Calculated properties

At the PBE0-D3(BJ)/SMD//B3LYP-D4 level, acid attack by aqueous H₃O⁺ on the silicon nitride model cluster Si(NH₂)₂F-NHSiH₃ with hydrolysis of its Si–N bond (6 additional explicit water molecules, 1 M etchant, associative mechanism) (remark: this method missed its lab check; in ωB97M-V/SMD it lies below a neighboring minimum, so is no barrier from that side) shows a Gibbs energy of the second transition state relative to the separated reactants (2 H transfers, 25 °C) of -22.6 kJ/mol and a Gibbs energy of the fifth transition state relative to the separated reactants (H transfer, 25 °C) of -50.1 kJ/mol.

At the HSE06 on r2SCAN geometries level, copper diffusion by exchange with a vacancy in dititanium nitride (Ti₂N) [P4₂/mnm] (occupying the Ti lattice site, associated with a missing Ti atom) (remark: not checked against measurements; a hybrid on so coarse a k-mesh is unreliable in a metal; activation energies built on it missed their lab check) shows a migration barrier (in all three dimensions) of 2.44 eV.

According to HSE06 on r2SCAN geometries, a Ga atom (bonded to 5 O; 3.66 Å from the defect) at an O vacancy (charge +2; the missing O was bonded to 1 In, 1 Ga and 1 Zn; nearest metals In at 2.1 Å, Zn at 2.2 Å, Ga at 2.4 Å, Zn at 2.9 Å and Zn at 3.0 Å) in amorphous InGaZnO4 (remark: such values missed their lab check; a learned potential made the glass; the sign means little, as η is near 1) has a quadrupole coupling C_Q of ⁷¹Ga of -17.5 MHz.

According to B2GP-PLYP-D3(BJ)//ωB97X-D3(BJ), gaseous CoCl(OH) (name: chloro(hydroxo)cobalt) (remark: not checked against measurements; spin-contaminated; an electronic state is unsure) has an anion vertical detachment energy of 1.94 eV.

At the r2SCAN+rVV10 level, hydroxylated monoclinic HfO₂(001) (7.6 bridging OH per nm²) with adsorbed H₂O (adsorbed without dissociation, 0.95/nm²) (remark: not checked against measurements) shows an adsorption energy (negative if bound) of -1.01 eV.

At the RPBE level, a pseudomorphic Mo overlayer on Pd(111) (remark: the same calculation in r2SCAN+rVV10 missed its lab check on wetting; the slab's magnetism may be an artefact) shows an energy per atom to add monolayer 1 from the unstrained bulk metal (negative if it wets) of 0.64 eV, an energy per atom to add monolayer 2 from the unstrained bulk metal of 0.19 eV, an energy per atom to add monolayer 3 from the unstrained bulk metal of 0.32 eV, a change in surface energy from the first monolayer, against the bulk metal of 1.50 J/m², a binding energy per atom of the first monolayer against free atoms (positive if bound) of 5.01 eV and an energy per atom to bury the first monolayer under the substrate's top layer of -0.91 eV.

According to DFT-r2SCAN, a Zn atom (with a share of the trapped electrons; neighbours O at 1.97, 2.05 and 2.07 Å; nearest metal Zn at 2.50 Å; 1.58 Å from the defect) at an O vacancy holding one H (charge -1; as H on metal; the missing O was bonded to 4 Zn; nearest metals Zn at 1.1 Å, Zn at 1.6 Å, Zn at 2.2 Å, Zn at 3.2 Å and Zn at 3.3 Å) in amorphous In-Ga-Zn oxide (In:Ga:Zn = 1:1:4) (remark: such values missed their lab check; a learned potential made the glass; metals trap two of the electrons, and in HSE06 such forms are almost never as stable as charge +1; includes a lasting rearrangement of the glass) has a quadrupole coupling C_Q of ⁶⁷Zn of -11.6 MHz and a field-gradient asymmetry η of 0.07.

At the DFT-r2SCAN level, an In atom (bonded to 5 O; 3.40 Å from the defect) at interstitial H (charge -1; as H on metal; nearest metals In at 1.8 Å, Ga at 1.9 Å, Zn at 3.3 Å, In at 3.4 Å and In at 3.4 Å) in non-crystalline In–Ga–Zn oxide with [In]:[Ga]:[Zn] = 2:2:1 (remark: such values missed their lab check, which had only other elements; a learned potential made the glass; usually not the lowest form at this charge; includes a lasting rearrangement of the glass) shows a quadrupole coupling C_Q of ¹¹⁵In of -95 MHz and a field-gradient asymmetry η of 0.87.

According to transition-state theory with Eckart tunneling on ωB97M-V//ωB97X-D3(BJ), the gas-phase reaction Si(OCH3)3(CH2CH2CH3) + Si(NH2)4 → Si(NH2)3(NHSi(OCH3)2(CH2CH2CH3)) + CH3OH (second reactant: a molecular model of an amino group; surface modeled: silicon nitride) (remark: not checked against measurements) has a log10 of the rate constant in cm³ molecule⁻¹ s⁻¹ (100 °C, high-pressure limit) of -31.6, a log10 of the rate constant in cm³ molecule⁻¹ s⁻¹ (200 °C, high-pressure limit) of -28.5, a log10 of the rate constant in cm³ molecule⁻¹ s⁻¹ (300 °C, high-pressure limit) of -26.4 and a log10 of the rate constant in cm³ molecule⁻¹ s⁻¹ (400 °C, high-pressure limit) of -24.8.

According to binary-encounter-Bethe (BEB) theory on Hartree-Fock orbitals with an ωB97M-V threshold, gaseous Ga(OH2) (name: aquagallium) (remark: not checked against measurements) has a total electron-impact ionization cross section at 50 eV of 7.05 Å², a total electron-impact ionization cross section at 70 eV of 6.97 Å², a total electron-impact ionization cross section at 100 eV of 6.52 Å², a total electron-impact ionization cross section at 200 eV of 5.09 Å², a total electron-impact ionization cross section at 500 eV of 3.12 Å² and a total electron-impact ionization cross section at 1000 eV of 1.97 Å².

According to DFT-r2SCAN, the Rh_Hf defect in ordered Hf₀.₅Zr₀.₅O₂ [Pc] (-1 charge state, polar o-phase, Hf and Zr ordered on alternate (001) planes) (remark: such values missed their lab check) has an initial-state O 1s binding-energy shift from the perfect crystal (one atom 2.0 Å from the defect's centre, the lower in value of 2 sorts there) of 0.20 eV, an initial-state O 1s binding-energy shift from the perfect crystal (mean over 2 atoms 2.0 Å from the defect's centre, the higher in value of 2 sorts there) of 0.37 eV, an initial-state O 1s binding-energy shift from the perfect crystal (mean over 2 atoms 2.1 Å from the defect's centre) of -0.09 eV, an initial-state O 1s binding-energy shift from the perfect crystal (one atom 2.3 Å from the defect's centre) of -0.28 eV, an initial-state O 1s binding-energy shift from the perfect crystal (one atom 2.9 Å from the defect's centre) of -0.66 eV and an initial-state O 1s binding-energy shift from the perfect crystal (one atom 3.3 Å from the defect's centre) of -0.12 eV.

According to PBE0-D3(BJ)//ωB97X-D3(BJ), the reaction AlF₃(C₂H₄)(g) → AlF₃(g) + C₂H₄(g) (remark: not checked against measurements) has a bond dissociation energy at 0 K of 0.73 eV.

According to PBEsol on r2SCAN geometries, an extra Mg atom in amorphous SiOₓ with x = 1.5 (mean over cells' lowest sites) (remark: not checked against measurements; the glass is a bond-switching model) has a transition level above valence band (+2/+1) of 0.99 eV and a transition level above valence band (+1/0) of 1.14 eV.

At the HSE06 on r2SCAN geometries level, a Ga atom (bonded to 5 O; 3.86 Å from the defect) at interstitial H (charge +1; as a hydroxyl; nearest metals Ga at 2.3 Å, Ga at 2.4 Å, Ga at 2.4 Å, Ga at 2.8 Å and Ga at 3.0 Å) in Ga₂O₃ in the amorphous phase (remark: such values missed their lab check; a learned potential made the glass) shows a quadrupole coupling C_Q of ⁷¹Ga of -20.1 MHz.

According to DFT-PBEsol, the band of the N-C stretch of CH2 bonded to C and N (mixed with the rock of CH3 bonded to C; the 3rd highest in wavenumber of 3 such; one mode per cell) at the reacting site after the step Hf(NEtMe)4 → Hf(NEtMe)3* + NEtMe* on clean β-Si₃N₄(0001) slab (cell area 1.5 nm²) (remark: not checked against measurements; the product may have lower forms; rough, from few k-points) has an infrared intensity (per cell, summed over both in-plane directions) of 10 km/mol.

At the RPBE//rev-vdW-DF2 level, the reaction Al(C2H5)2(Cp)* → Al(C2H5)2* + (Cp)* on Al/Co-terminated CoAl(110) (remark: this method puts whole depositions too far uphill) shows a reaction energy (each species adsorbed separately) of 0.06 eV.

According to r2SCAN+rVV10, Ge-doped monoclinic Hf₀.₅Zr₀.₅O₂ (P21/c) with 6.25% of cation sites substituted (-1% biaxial strain relative to the polar phase's (111) plane, lowest-energy orientation for this phase, one Hf₁₅Zr₁₅Ge₂O₆₄ SQS cell) (remark: not checked against measurements; the monoclinic phase is strongly distorted) has a shortest edge of the pseudocubic cell of 5.044 Å, a middle edge of the pseudocubic cell of 5.148 Å and a longest edge of the pseudocubic cell of 5.364 Å.

According to r2SCAN+rVV10, a slab model of the orthorhombic Pca21 ZrO₂ (100) surface (free-standing, 8 cation layers) (polar c axis, optimized in-plane lattice constants, as-cut surface areas used, unpassivated) (remark: not checked against measurements; the film left that phase as it relaxed, and what it became depends on the search) has a spacing between cation layers 1 and 2 (counted from the surface, mean of both faces) of 2.481 Å, a spacing between cation layers 2 and 3 (counted from the surface, mean of both faces) of 2.747 Å, a spacing between cation layers 3 and 4 (counted from the surface, mean of both faces) of 2.466 Å and a spacing between cation layers 4 and 5 (counted from the surface, mean of both faces) of 2.736 Å.

At the RPBE//rev-vdW-DF2 level, the reaction Co(Me-amd)2(g) + 2 SiH4(g) → CoSi2(s) + 2 CH3NC(CH3)NCH2(g) + 5 H2(g) (Me-amd: N,N'-dimethylacetamidinate) (remark: this method missed its lab check, putting depositions too far uphill) shows an electronic reaction energy of 0.07 eV, a reaction free energy with each gas at 1 bar (200 °C) of -2.51 eV, a reaction free energy with each gas at 1 bar (300 °C) of -2.95 eV and a reaction free energy with each gas at 1 bar (400 °C) of -3.41 eV.

According to DFT-HSE06, Os on Al's site in α-Al2O3 [R-3c] (net spin 1 μB at charge -4 and 2 μB at charge -5, in a metastable form at charge -4) (remark: one charge is never the lowest (negative U); the same atoms are lower as another defect; a lower electronic state was found; an unsure charge correction; such energies were too low in their lab check) has a vertical photoionization energy (electron release from charge -5) of 3.27 eV and a vertical emission energy if radiative (hole capture at charge -5) of 4.84 eV.

At the HSE06//r2SCAN+rVV10 level, the reaction O(surface) + 2 HCl(g) → 2 Cl(surface) + H2O(g) on previously bare (111) facet of bixbyite-phase In₂O₃ on which O atoms at an areal density of 0.6 nm⁻² have each been replaced with 2 Cl (1.78 nm² surface cell) (remark: not checked against measurements) shows a mean reaction energy (from zero up to this coverage) of -2.92 eV.

According to r2SCAN-D4/SMD//B3LYP-D4, the aqueous cleavage of the Si-O bond of Si(OSiH3)2(CH3)-OSiH3 (a cluster model of a low-k organosilicate) by HO2⁻ (keeping its O-O bond) (3 additional explicit water molecules, 1 M etchant, associative mechanism) (remark: this method missed its lab check) has a Gibbs energy barrier at 25 °C (largest rise from the reactants or any minimum reached first) of 54.1 kJ/mol and a log10 of the Eyring rate per bond in s⁻¹ (25 °C, 1 mol/L of etchant) of 3.3.

According to ωB97M-V//ωB97X-D3(BJ), gaseous Mo(cod)(CO)⁺ (cation of: carbonyl(1,5-cyclooctadiene)molybdenum) has a ground-state spin multiplicity of 2.

At the HISS level, interstitial O in amorphous In-Zn oxide (In:Zn = 1:1) (at a site where it rests at charge 0 as a peroxide ion, with O bonded to Zn at 1.97 Å, In at 2.33 Å, In at 2.40 Å, and O bonded to In at 2.17 Å, Zn at 2.35 Å, In at 2.38 Å) (remark: a learned potential made the glass; not checked against measurements, and a related check on crystals missed; a single hole may be bound too weakly; one site in one model) shows a transition level below conduction band (0/-1) of 0.30 eV, a transition level below conduction band (-1/-2) of 1.35 eV, a transition level above valence band (0/-1) of 2.55 eV and a transition level above valence band (-1/-2) of 1.49 eV.